A C atom (in C3H10N, which has no bond to the surface; bonded to 3 H and N; one of 3 alike) of reacted NMe3 (turned into C3H10N (with H from the slab, with no bond to the surface)) on amorphous SiO2 with 4.1 OH per nm² (coverage 0.69 per nm²) was studied in r²SCAN+rVV10 (remark: one small patch, and a learned potential made the glass; the surface is metastable, as it has a lower form; other products may be lower), where its bond distance R(C–H) equals 1.09 angstrom, its bond distance R(C–N) equals 1.48 angstrom and its Δz above the uppermost heavy atom of the adsorbate-free surface equals 0.6 angstrom.